[DFT (r2SCAN)] BiPd2F8 [No. 12]: mean spins with what they induce (Pd) = 0.44 μB
[r2SCAN shifted to the HSE06 gap+SOC] BaPb2SnBr8 [No. 10]: theoretical onset above band gap = 0.29 eV, onset of direct absorption at 10 per μm = 3.22 eV, direct absorption at 589 nm = 0.00 per μm, efficiency of an ideal solar cell 0.5 μm thick by direct absorption = 7.4 %
[DFT (r2SCAN)] VMn3Ga2C2 [No. 156]: field gradient Vzz (V) = 0.85 ×10²¹ V/m², field gradient's asymmetry (V) = 0.00, quadrupole coupling size (V) = 1.07 MHz, highest NQR line (V) = 0.229 MHz
[r2SCAN+rVV10] Na2Ag2NpTe4 [C2/m], 237Np Mössbauer spectrum: isomer shift against NpAl2 (Np) = 8 mm/s
[DFT (r2SCAN)] Gd2Co2Hg [Cmmm]: energy of formation = -0.26 eV/atom
[r2SCAN+U] La2CuNiO6 [No. 148]: site moments (Cu) = 0.80 μB, site moments (Ni) = -0.75 μB, site moments (O) = 0.16 μB
[r2SCAN+rVV10] C8H24Br3N4O4Pd [No. 5]: permittivity at 633 nm (ε1) = 2.4, permittivity at 633 nm (ε2) = 0.19
[DFT (r2SCAN)] FeCuAl [No. 129]: volume = 12.3 Å³/atom
[hybrid DFT (HSE06)] Cs2Cu2MnCl6 [No. 12]: theoretical least direct gap = 3.30 eV
[hybrid DFT (HSE06)] MnPtGeO6 [No. 163]: theoretical band gap = 1.23 eV
[r2SCAN+rVV10] PbHgPaBr6 [P-31c]: site moments (Pa) = 0.97 μB
[r2SCAN+rVV10] Ag2SnCl6 [No. 148]: mean electron mass = 0.71 m_e